Within r²SCAN, Mg₃Cd₅S₈ (R3m) is found to have a heat of formation of -1.1 eV/atom.
Mg₂SeTe (I4̄2d) was studied in SCAN+rVV10, where its heat of formation equals -1.2 eV/atom.
Within TPSS, RhNiAl₂ (Cm) (remark: doubtful: it includes the strain energy of another functional's geometry) is found to have a heat of formation of -0.7 eV/atom.
Within RPA@r²SCAN, SrCa₂O₃ (Immm) is found to have a heat of formation of -2.9 eV/atom.
NbAl₃ (P4/mmm) was studied in HSE06, where its heat of formation equals -0.2 eV/atom. Experiment gives NbAl3 (I4/mmm) a formation enthalpy of -28.4 kcal/mol, or -0.308 eV/atom (298 K).
K2ZrRuO6 (Fm-3m) was studied in TM (remark: doubtful: a missing or small moment may come from starting with too little spin, or none), where its heat of formation equals -2.0 eV/atom.
Within PBEsol, ZnHg₃SSe₂Te (Pmm2) is found to have a heat of formation of -0.3 eV/atom.
In₂B₅N₄As₃ (Cm) was studied in optB86b-vdW (remark: doubtful: it includes the strain energy of another functional's geometry), where its heat of formation equals -0.1 eV/atom.
Ga4As3Sb (P3m1) was studied in PBEsol, where its heat of formation equals -0.2 eV/atom.
CsZnSb (P6̄m2) was studied in PBEsol, where its heat of formation equals -0.4 eV/atom.
InGaBP₃ (P3m1) was studied in PBEsol, where its heat of formation equals 0.0 eV/atom.
Within PBEsol, W₈AlGa₃ (Immm) is found to have a heat of formation of 0.1 eV/atom.
Within PBEsol, HfZr4Cu (P4/mmm) is found to have a heat of formation of 0.0 eV/atom.
Ti₂MoPd (Fm3̄m) was studied in PET-OMat-S (machine-learned potential), where its heat of formation equals -0.4 eV/atom.
Within PBEsol, RbCdAlBr₆ (P312) is found to have a heat of formation of -1.3 eV/atom.
Within SevenNet-0 (machine-learned potential), MgHgZn₂Te₂Se₂ (C2) is found to have a heat of formation of -0.6 eV/atom.
GePb4C (Cm) was studied in LDA (remark: doubtful: it includes the strain energy of another functional's geometry), where its heat of formation equals 0.6 eV/atom.
Within r²SCAN-L, Ga₂Al₂BP₅ (R3m) is found to have a heat of formation of -0.4 eV/atom.
Within PET-OMat-S (machine-learned potential), CuAl₇ (C2/m) is found to have a heat of formation of 0.0 eV/atom.
PtAgCuAl (P4₂/mmc) was studied in SevenNet-0 (machine-learned potential), where its heat of formation equals -0.4 eV/atom.
Within PET-MAD-S 1.6 (machine-learned potential), AgIn₂AsS₂ (I4̄m2) is found to have a heat of formation of -0.5 eV/atom.
MgZn2O3 (Immm) was studied in LDA (remark: doubtful: it includes the strain energy of another functional's geometry), where its heat of formation equals -2.1 eV/atom.
V₅Pt (Cmmm) was studied in PET-OMat-S (machine-learned potential), where its heat of formation equals -0.3 eV/atom.
Within SevenNet-0 (machine-learned potential), NbWCN (Amm2) is found to have a heat of formation of -0.3 eV/atom.
Within SCAN+rVV10, Ge₂Bi₂Te₃Se₃ (Cm) is found to have a heat of formation of -0.2 eV/atom.
CaICl (C2/m) was studied in r²SCAN+D3(BJ), where its heat of formation equals -2.4 eV/atom.
Within SevenNet-l3i5 (machine-learned potential), K₂AgOI (P4/mmm) is found to have a heat of formation of -1.0 eV/atom.
Mg₂Ir₃Zn₃ (Amm2) was studied in PET-MAD-S 1.6 (machine-learned potential), where its heat of formation equals -0.3 eV/atom.
Within r²SCAN, Ta₆Cr₂FeCo₃ (Immm) is found to have a heat of formation of -0.1 eV/atom.
PtCdAg₂ (P6̄m2) was studied in HSE06 (remark: doubtful: it includes the strain energy of another functional's geometry), where its heat of formation equals 0.0 eV/atom.
Ba₂AlGa₃O₈ (P1) was studied in MACE-MPA-0 (machine-learned potential), where its heat of formation equals -2.6 eV/atom.
Cd₄Br₅Cl₃ (Pm) was studied in PET-OMAD-S+D3(BJ) (machine-learned potential), where its heat of formation equals -1.1 eV/atom.